Computed values

trigonal selenium, uniaxial ε_[11-20] = -2.25%, ε⊥ = 0 | GLLB-SC | electron effective mass: 0.21 m_e
CuInP2Se6 (CIPSe), ultrathin sheet, +1% uniaxial strain along the shortest lattice vector | PBEsol | electron effective mass: 0.16 m_e
Mg2Pd3O8 [P63mc, No. 186], under +3.38% shear between [1-100] and [0001] | PBEsol (remark: doubtful: the k-points may have missed a band edge, or a crossing of bands) | electron effective mass: 1.46 m_e
Al4S3Se3 [P2/m] | TASK (remark: doubtful) | electron effective mass: 0.34 m_e
Mg4CdS5 [R3m, No. 160] | PBE+D3(BJ) | electron effective mass: 0.24 m_e
θ-alumina, biaxial ε∥ = +1.6%, (001) plane | PBEsol | electron effective mass: 0.36 m_e
RbCsCuBr4 [I-4m2] | PBEsol (remark: doubtful: the gap is so narrow that the bands may be inverted) | electron effective mass: 0.94 m_e
Sn2GeSiO8 [Cmmm, No. 65], -1% strain applied along the [010] axis | PBEsol | electron effective mass: 0.23 m_e